1. HgMn3S4 in P-3m1, at 1.5 GPa: PBE electronic density of states near the Fermi level (within about 0.2 eV) 0.639 states/eV per atom, electron spin polarization in an energy window around EF -2.51 %, maximum local spin moment 3.027 Bohr magnetons
2. GePb3C3Sn in Pm, +1% biaxial strain in the (100) plane: LAK electronic density of states near the Fermi level (within about 0.2 eV) 0.149 states/eV per atom
3. TaC in P63mc: MS2 electronic density of states near the Fermi level (within about 0.4 eV) 0.406 states/eV per atom
4. beta-bismuth monoiodide: SCAN (remark: doubtful: it includes the strain energy of another functional's geometry) ΔEf -0.4 eV/atom; vs observed: formation enthalpy -13.33 kcal/mol (298 K)
5. K₂ClF in P4/mmm, #123: PBE density 2.020 g/cc, average distance from each atom to its closest neighbor 3.009 Å, length of lattice vector a 4.257 Å, lattice parameter c 6.017 Å, avg. NN distance at the K site (6 neighbors) 3.010 Å
6. GeSb₂S₄ in R3̄m, #166, +0.5% (0001) biaxial strain: r2SCAN+rVV10 electronic density of states near the Fermi level (within about 0.2 eV) 0.359 states/eV per atom, strain energy Es 0.558 meV/atom, direction-averaged in-plane stress σip (positive for tension) 0.742 GPa
7. ZrTi₃O₈ in P3m1, #156: PBE volume per atom 26 Å³ per atom
8. cubic caesium germanium iodide: PBEsol calculated band gap 0.3 eV; vs observed: CsGeI3 (phase not stated): band gap 1.6 eV (approximate value)